Calculated properties

Fe3RuAl12 (Amm2) by B1WC (remark: doubtful: it includes the strain energy of another functional's geometry) → energy of mixing from FeAl3 and RuAl3 in the P42/mnm structure 3.678 meV/atom